Calculated properties

PBEsol predicts that the (100) surface of LaSc2Rh9 (space group C2/m) (12.6 Å film) has a surface energy γ of 2.0 J m-2.

r2SCAN predicts that Br substituting for S in Y$_4$PSe$_2$S (space group P2/m) (on 1 of 4 sublattice sites) has an a-axis lattice constant of 6.971 Å, a length of lattice vector b of 4.014 Å, a c of 7.041 Å, an average nearest-neighbor distance at the 6-coordinate dopant site of 2.971 Å and a relative change in volume per atom of 1.064 %.

MACE-MPA-0 (machine-learned potential) gives Ta8Nb5 (space group P-1) a V/N of 18 Å3/atom.

HSE06 gives GdCuOSe (space group P4/nmm) a maximum spin magnetic moment on a single atom of 6.926 μ_B.